| Formula | Space group | Case | Method | E_f [eV] |
|---|---|---|---|---|
| Gd12Ga4O23 | Pm, No. 6 | neutral missing Ga atom, Ga-rich limit | DFT (r2SCAN) | 2.2 |
| LaGeAsO6 | P312 | neutral O vacancy, O-rich | DFT (r2SCAN) | 4.1 |
| InSi2N3 | Cmc21, No. 36 | neutral missing N atom, N-rich limit | DFT (r2SCAN) | 3.2 |
| Ni5Pt4 | I4/mmm | neutral Ni vacancy, Ni-rich | DFT (r2SCAN) | 1.2 |
| BiCuO3 | R3c, No. 161 | neutral missing O atom, O-rich limit | DFT (r2SCAN) | 0.8 |
| Zr5AgIn2 | Cmmm, No. 65 | neutral missing Zr atom, Zr-rich limit | DFT (r2SCAN) | 1.6 |
| PbB2O4 | Pbcn | neutral O vacancy, O-rich | DFT (r2SCAN) | 5.7 |
| Si19C20 | P31m | neutral Si vacancy, Si-rich | DFT (r2SCAN) | 5.6 |
| V10Si3O16 | R-3m, No. 166 | neutral missing Si atom, Si-rich limit | DFT (r2SCAN) | 0.9 |
| Sc18Hf4Zn41 | P3, No. 143 | neutral missing Hf atom, Hf-rich limit | DFT (r2SCAN) | 0.3 |
| Ti25Pd27Sn26 | R3, No. 146 | neutral missing Sn atom, Sn-rich limit | DFT (r2SCAN) | 2.9 |
| ScPt3 | P63/mmc, No. 194 | neutral missing Sc atom, Sc-rich limit | DFT (r2SCAN) | 5.4 |
| Sc2Te2Se | P63/mmc, No. 194 | neutral missing Se atom, Se-rich limit | DFT (r2SCAN) | 4.7 |
| TaPd2Cu | Pmmn | neutral Pd vacancy, Pd-rich | DFT (r2SCAN) | 2.5 |
| LiIn4Al3As6Te2 | P-4m2, No. 115 | neutral missing Te atom, Te-rich limit | r²SCAN+rVV10 | 3.1 |
| Pa2UTa3C6 | P63/mcm, No. 193 | neutral missing C atom, C-rich limit | DFT (r2SCAN) | 2.1 |